Calculated properties

According to PBEsol ΔSCF on r2SCAN+rVV10 geometries, an Al atom (bonded to 3 Cl, and to 2 Si and 2 Ti of the surface) of intact adsorbed AlCl3 on pristine (001) facet of C54-type TiSi2 (coverage 0.64 per nm²) (remark: not checked against measurements; the thin slab distorts; the surface is metastable, as it has a lower form; at best metastable, as a reacted form is lower; a bond of the surface opens) has a core-level Al 2p3/2 binding-energy shift (relative to Al bonded to 3 Cl in gaseous AlCl3, after adding the adsorbate-free surface's work function) of -4.34 eV.

According to LAK on r2SCAN geometries, an O atom (bonded to 2 In and 2 Zn; 1.71 Å from the defect) at an O vacancy (charge +2; the missing O was bonded to 3 In and 1 Zn; nearest metals In at 1.8 Å, Zn at 2.2 Å, In at 2.4 Å, In at 2.6 Å and Zn at 3.3 Å) in amorphous InGaZnO4 (cooled at 270 K/ps) (remark: such values missed their lab check; a learned potential made the glass; includes a lasting rearrangement of the glass) has a quadrupole coupling C_Q of ¹⁷O of 3.03 MHz.

According to r2SCAN-D4//ωB97X-D3(BJ), the gas-phase ion-pair formation e⁻ + TiCpCl2 → TiCpCl⁺ + Cl⁻ + e⁻ (remark: not checked against measurements) has a thermochemical threshold energy at 0 K of 7.75 eV.

According to PBE0-D3(BJ)//ωB97X-D3(BJ), gaseous HfFCl (name: chlorofluorohafnium) has an electronic energy of the triplet relative to the singlet of 0.33 eV.